Task: estimate the r²SCAN result for the germanium–zirconium anti-site defect pair in Zr3GeO8 (space group I-42m, #121) (charge: 0).
Answer: site-exchange energy for two neighboring atoms 1.49 eV